Task: estimate the AM05 result for Ta₂RuN₃ [#189].
Answer: theoretical E_g 0.00 eV

When ZnTe (cubic, F-43m) at ambient pressure is measured, the band gap is 2.2 eV (298 K).
Task: estimate the HSE06@PBE result for zincblende ZnTe (P = 3 GPa).
Answer: theoretical E_g 2.50 eV

Task: estimate the HSE06@PBE result for MgZn2Se3 [I-4m2] (on the lattice of MgZn2S3).
Answer: theoretical E_g 3.40 eV

Task: estimate the AM05 result for AgSn3 [I4/mmm].
Answer: theoretical E_g 0.00 eV